Computed values

With r2SCAN meta-GGA, we obtain for a Cd_Sn center in Sn2PtSc6 (No. 157) (sublattice concentration 1/12) a ΔE_sub of 1.28 eV.
Calculations on Ga substituting for Cd in MgCdSi2P4 (I-4) (1 in 4) with GGA-PBEsol yield a ΔE_sub of 0.46 eV.
With SevenNet-0 (machine-learned potential), we obtain for a Sb_Ge center in NiBaGe (No. 62) (sublattice concentration 1/8) a ΔE_sub of -0.59 eV.
Calculations on an O_N center in In3Y9N2 (No. 164) (sublattice concentration 1/4) with HSE06 hybrid DFT yield a ΔE_sub of -1.91 eV.
With r2SCAN meta-GGA, we obtain for an Ag_Si center in eulytite (bismuth orthosilicate) (sublattice concentration 1/6) a ΔE_sub of 11.81 eV.
With GGA-PBEsol, we obtain for an Au_Pd center (next to 4 Cu, 4 Mg and 6 Pd) in CuPd5Mg4 (No. 123) (sublattice concentration 1/20) a ΔE_sub of 0.19 eV.
Calculations on a Cd_Y center (site 2 of 2) in ZrY2CaO6 (No. 146) (sublattice concentration 1/8) with HSE06 hybrid DFT (remark: doubtful: it includes the strain energy of another functional's geometry) yield a ΔE_sub of 9.04 eV.
With r2SCAN meta-GGA, we obtain for a Sn_Al center in strontium thioaluminate (SrAl2S4) (No. 66) (sublattice concentration 1/12) a ΔE_sub of 3.40 eV.
Calculations on Lu substituting for Sc in Sc3RuAl3Sn2 (P-62m) (1 in 9) with r2SCAN meta-GGA yield a ΔE_sub of -0.01 eV.
With AM05, we obtain for Al substituting for Si (site 5 of 8) in GeSi4C2 (Cm) (1 in 24) (remark: doubtful: it includes the strain energy of another functional's geometry) a ΔE_sub of 0.80 eV.
With HSE06 hybrid DFT, we obtain for a Ge_Sn center (site 4 of 4) in Sn4Mg2Sr (No. 2) (sublattice concentration 1/16) a ΔE_sub of 0.12 eV.
Calculations on a Bi_As center in cubic boron monoarsenide (No. 216) (sublattice concentration 1/27) with SCAN+rVV10 yield a ΔE_sub of 2.77 eV.
With GGA-PBEsol, we obtain for Hg substituting for Cd in wurtzite CdTe (P63mc) (1 in 18) a ΔE_sub of 0.51 eV.
Calculations on Rh substituting for Sn in 4H-SnS2 (P63mc) (1 in 8) with MACE-MPA-0 (machine-learned potential) (remark: doubtful: it includes the strain energy of another functional's geometry) yield a ΔE_sub of 0.32 eV.
With PET-OMat-S (machine-learned potential), we obtain for a Ru_Rh center in PdRh2 (No. 139) (sublattice concentration 1/18) a ΔE_sub of 0.04 eV.
Calculations on a Lu_Ti center in Ni4Ti3 (No. 148) (sublattice concentration 1/12) with r²SCAN+rVV10 (remark: doubtful: it includes the strain energy of another functional's geometry) yield a ΔE_sub of 0.29 eV.
With HSE06 hybrid DFT, we obtain for a Lu_Ta center in GaTa2C MAX phase (sublattice concentration 1/16) a ΔE_sub of 0.08 eV.
With r²SCAN+rVV10, we obtain for a Hg_Ga center (site 2 of 2) in Ga3V (No. 139) (sublattice concentration 1/27) a ΔE_sub of 1.17 eV.
Calculations on a Mg_Pd center in kotulskite (palladium monotelluride) (No. 194) (sublattice concentration 1/16) with vdW-DF3-opt1 yield a ΔE_sub of -0.74 eV.
With DFT-LDA, we obtain for a Pb_Al center in Al3CuNb2 (No. 166) (sublattice concentration 1/12) (remark: doubtful: it includes the strain energy of another functional's geometry) a ΔE_sub of 2.52 eV.
Calculations on a Cu_Cr center in CrBaS2 (No. 129) (sublattice concentration 1/8) with SCAN+rVV10 (remark: doubtful: it includes the strain energy of another functional's geometry) yield a ΔE_sub of 0.67 eV.
With r2SCAN meta-GGA, we obtain for a Cl_O center in Cs2TeO2F4 (No. 12) (sublattice concentration 1/8) a ΔE_sub of 0.88 eV.
Calculations on a Cd_Ga center in SnGaRu2Sc4 (No. 166) (sublattice concentration 1/4) with GGA-PBEsol yield a ΔE_sub of 0.86 eV.
With MACE-MPA-0 (machine-learned potential), we obtain for Sb substituting for Sn in Mg2Sn2GeO8 (C2/m) (1 in 4) a ΔE_sub of 0.90 eV.
Calculations on a Lu_Y center (14-fold site) in In2PdY6 (No. 189) (sublattice concentration 1/18) with r2SCAN meta-GGA yield a ΔE_sub of -0.01 eV.
With rVV10, we obtain for a Sb_Te center (site 4 of 5) in Pt5S2Se3Te5 (No. 156) (sublattice concentration 1/15) a ΔE_sub of -0.07 eV.
With SevenNet-0+D3(BJ) (machine-learned potential), we obtain for Si substituting for P (next to 3 P) in P2Se (P21/m) (1 in 16) a ΔE_sub of -0.14 eV.
Calculations on Bi substituting for Te (next to 2 Cd and 2 Hg) in Cd4HgS3Te2 (Cm) (1 in 6) with GGA-PBEsol (remark: doubtful) yield a ΔE_sub of 1.34 eV.
With HSE06+D3(BJ), we obtain for In substituting for Sn (site 1 of 2) in Ta2Sn3Se10 (P-1) (1 in 6) a ΔE_sub of 0.17 eV.
With HSE06 hybrid DFT, we obtain for an Ag_Zn center (site 5 of 7) in Zn11HfMg (No. 2) (sublattice concentration 1/22) a ΔE_sub of 0.04 eV.
Calculations on a K_Sr center (site 3 of 3) in δ-strontium metasilicate (sublattice concentration 1/6) with r²SCAN+rVV10 yield a ΔE_sub of 5.12 eV.
With PET-MAD-S 1.6 (machine-learned potential), we obtain for a Ga_Al center (next to 4 Rh and 4 Ru) in Al3CoRhRu (No. 99) (sublattice concentration 1/12) a ΔE_sub of 0.82 eV.